HSE06 predicts that C at an interstitial site (C_i) in monoclinic ZrO2 in P2_1/c (net spin 1 μB at charge -1 and 0 μB at charge -2, in a metastable form at charge -2) (remark: one charge is never the lowest (negative U); the host also self-traps holes; such values missed their lab check) has a free-to-bound emission linewidth at 0 K (hole capture in charge state -2) of 0.57 eV.

r²SCAN on HSE06 geometries predicts that Mg on Ga's site next to a vacancy of P in zinc-blende GaP in F-43m (charge -1, spin 1/2, about Cs symmetry, nucleus: P with 4 Ga at 2.35 to 2.38 Å, 5.85 Å from the atom with the most spin, mean of 2 alike) (remark: the isotropic part lacks core polarization) has an isotropic ³¹P hyperfine coupling constant of 106 MHz and a ³¹P anisotropic hyperfine coupling constant b (A∥ = a + 2b) of 10.8 MHz.

PBEsol on r²SCAN geometries gives Pd_Ta in a-Ru37Ta37N26 (mean over sites) (remark: not checked against measurements; a learned potential made the glass; only 2 sites gave a value) a substitution energy with bulk Pd and bulk Ta as reference states of 2.04 eV.

optB88-vdW//rev-vdW-DF2 gives the reaction Ti(CH3)Cp2* → TiCp2* + CH3* on Si-terminated TiSi(210) (axes b < c < a) (remark: this method puts whole depositions too far uphill; the surface itself rearranges) a ΔEr (each adsorbed species calculated separately) of 0.12 eV.

r²SCAN gives an O atom (bonded to 2 In, 1 Ga and 1 Zn; to 2 In and 1 Zn without the defect; 3.14 Å from the defect) at an O vacancy (charge +2; the missing O was bonded to 3 In; nearest metals In at 2.2 Å, In at 2.4 Å, In at 2.7 Å, Ga at 2.8 Å and Zn at 3.3 Å) in amorphous indium gallium zinc oxide with an atomic ratio of In:Ga:Zn = 2:3:1 (remark: not checked against measurements; a learned potential made the glass; without the cell's charged background, about 0.2 eV higher per unit of positive charge; with the core hole its sign may differ) an O 1s XPS binding energy shift (initial-state approximation) referenced to the mean of all O sites in the defect-free film of -0.57 eV and a defect-induced initial-state shift in the O 1s binding energy of the same atom of -0.15 eV.

optB88-vdW//rev-vdW-DF2 predicts that bond scission in SiH2Br* yielding SiHBr* + H* on Si-terminated HfSi(210) (axes chosen so that b < c < a) (remark: not checked against measurements) has a ΔEr (each adsorbed species calculated separately) of 0.13 eV.

binary-encounter-Bethe (BEB) theory on G0W0 levels//ωB97X-D3(BJ) gives gaseous Ir(Me-amd)(C2H4)2 (name: (N,N'-dimethylacetamidinato)bis(ethylene)iridium) (remark: not checked against measurements) a σ_max (total electron-impact ionization) of 37.1 Å² and an energy of the electron-impact ionisation cross-section maximum of 70 eV.

transition-state theory on PBEsol predicts that an isolated Mn adatom at the A step of stepped Ru(0001) (square microfacet) (remark: the same calculation in r2SCAN+rVV10 missed its lab check on barriers) has a per-path rate constant for interlayer hopping down the step at 25 °C of 6800 s⁻¹, a per-path rate constant for interlayer hopping down the step at 100 °C of 360000 s⁻¹, a per-path rate constant for interlayer hopping down the step at 250 °C of 3.4e+07 s⁻¹ and a per-path rate constant for interlayer hopping down the step at 400 °C of 4.2e+08 s⁻¹.

rev-vdW-DF2 gives the reaction Rh(acac)(cod)* → Rh(CH3C(O)CHC(CH2)O)(cod)* + H* on Rh(211) (acac: acetylacetonate, cod: 1,5-cyclooctadiene) (remark: this method puts whole depositions too far uphill) a ΔEr (each adsorbed species calculated separately) of -0.52 eV.

r²SCAN gives Si_Zr in a-Ni50Zr50 (mean over sites) (remark: not checked against measurements; a learned potential made the glass; only 1 site gave a value; sites were chosen for an easy hop of the host's atom) an Em into a neighbouring V_Zr of 0.47 eV.

rev-vdW-DF2 predicts that the band of the Si-N stretch of NH2 bonded to Si (3 modes per cell) at the reacting site before the step N-H* + HfCp(NMe2)3 → N-Hf(C5H5)(NMe2)2* + HNMe2 on β-Si3N4(0001) with 6.0 NH2 and 6.0 NH per nm² (1.5 nm² cell) (remark: not checked against measurements) has a per-cell infrared absorption intensity for light polarized normal to the surface of 62 km/mol.

r²SCAN gives a Ga atom (bonded to 4 O; 1.83 Å from the defect) at an O vacancy (charge +2; the missing O was bonded to 3 Ga; nearest metals Ga at 1.8 Å, Ga at 1.8 Å, Ga at 2.3 Å, Zn at 3.3 Å and Zn at 3.4 Å) in amorphous Ga-Zn-O with Ga:Zn = 1:1 (remark: not checked against measurements; a learned potential made the glass; includes a lasting rearrangement of the glass; without the cell's charged background, about 0.2 eV higher per unit of positive charge; with the core hole its sign may differ) a Ga 1s XPS binding energy shift (initial-state approximation) referenced to the mean of all Ga sites in the defect-free film of 0.20 eV and a defect-induced initial-state shift in the Ga 1s binding energy of the same atom of 0.12 eV.

r²SCAN gives an O atom (bonded to 2 Ga and 2 Zn; 3.90 Å from the defect) at an O vacancy (charge +2; the missing O was bonded to 2 In and 1 Zn; nearest metals In at 2.3 Å, Zn at 2.6 Å, Zn at 2.8 Å, In at 2.9 Å and Zn at 3.2 Å) in amorphous indium gallium zinc oxide with an atomic ratio of In:Ga:Zn = 2:1:2 (remark: such values missed their lab check; a learned potential made the glass) an electric quadrupole coupling constant C_Q of the O-17 nucleus of 1.72 MHz and an asymmetry parameter η of the electric field gradient tensor of 0.32.

PBEsol on HSE06 geometries predicts that Cr on Ge's site in diamond-cubic Ge in Fd-3m (at the measured lattice, charge -1, spin 3/2, about C3v symmetry, nucleus: Ge with 4 Ge at 2.43 to 2.45 Å, 6.12 Å from the atom with the most spin, mean of 3 alike) (remark: may be spin-contaminated; sensitive to the k-mesh; the isotropic part lacks core polarization) has an a_iso(⁷³Ge) of -4.82 MHz and an anisotropic ⁷³Ge hyperfine coupling constant b (A∥ = a + 2b) of -0.04 MHz.

optB86b-vdW on r²SCAN geometries gives dissolved Be in Mo in Im-3m (remark: the same calculation in r2SCAN missed its lab check on differences between solutes) a Q_vac (equilibrium, from the most stable site) of 4.07 eV.

r²SCAN gives the Cl–N complex (Cl_O–N_O) in sapphire (Al2O3) (in its lowest form at each charge) (remark: not checked against measurements) a P_min (q = 0), lowest principal value of the elastic dipole tensor Pij (P > 0 for expansion) of 14.6 eV, a second-largest principal component of the elastic dipole tensor for charge state 0 (positive if the defect expands the lattice) of 22.8 eV and a largest principal value of the elastic dipole tensor in charge state 0 (positive for lattice expansion) of 29.7 eV.